Simulation summary

Task: estimate the r²SCAN result for Hg_In in Ag2BiInS4 (No. 31) (1 in 4).
Answer: substitution energy 2.2 eV

Task: estimate the r²SCAN result for Au_Ag in SrMg4AgZn2 (No. 166) (1 in 4).
Answer: substitution energy -1.0 eV